Calculated properties

crystal & case & method & remark & result \\
\hline
unsupported 16-cation-layer (011) slab cleaved from ferroelectric o-ZrO$_2$ (Pca21) & bulk P ∥ c, clean slab, +/− faces set by P as cut & r²SCAN+rVV10 & not checked against measurements; the film left that phase as it relaxed, and what it became depends on the search; the k-mesh can miss a band edge & ionisation energy E$_I$ on the P+ side 6.17 eV; ionisation potential at the negatively polarised face 6.17 eV; electron affinity (positive polarization face) 2.04 eV; χ (P⁻ surface) 2.04 eV; theoretical energy gap (counting any surface states) 4.13 eV \\
unsupported 8-cation-layer (011) slab cleaved from ferroelectric o-HfO$_2$ (Pca21) & polarization along c, per 37 Å² cell: 4 H$_2$O on each side, 1 H⁺ removed from the positive side and added to the negative side & one-shot HSE06 on r²SCAN+rVV10 orbitals and geometries & not checked against measurements; some molecules are loosely bound and turn easily; sensitive to the arrangement of H; the k-mesh can miss a band edge & ionisation energy E$_I$ on the P+ side 7.81 eV; ionisation potential at the negatively polarised face 6.23 eV; electron affinity (positive polarization face) 2.31 eV; χ (P⁻ surface) 0.73 eV; theoretical energy gap (counting any surface states) 5.50 eV \\
freestanding (-111)-oriented monoclinic Hf$_{0.5}$Zr$_{0.5}$O$_2$ (P21/c) thin film with a thickness of 5 cation layers & alternate-plane Hf/Zr ordering, 4 O_ads (peroxo) per 44 Å² on each side & r²SCAN+rVV10 & not checked against measurements; the k-mesh can miss a band edge & ionization potential (IP) at the face with the higher vacuum level 7.47 eV; ionisation energy on the lower-vacuum-level side 7.43 eV; E$_{EA}$ on the high-vacuum-level side of the film 4.62 eV; depth of the conduction band minimum below the lower of the two surface vacuum levels 4.57 eV; theoretical energy gap (counting any surface states) 2.85 eV \\